Simulation summary

Task: estimate the HSE06 result for the complex formed by silicon on the hafnium site and a nitrogen interstitial defect (Si_Hf–N_i) in monoclinic HfO2 (charge +2, spin 1/2, about C1 symmetry, nucleus: Hf with 7 O at 2.01 to 2.31 Å, 3.18 Å from the atom with the most spin) (remark: the isotropic part lacks core polarization).
Answer: isotropic component of the ¹⁷⁷Hf hyperfine tensor 21.5 MHz and ¹⁷⁷Hf anisotropic hyperfine parameter b (A∥ = a + 2b) 2.79 MHz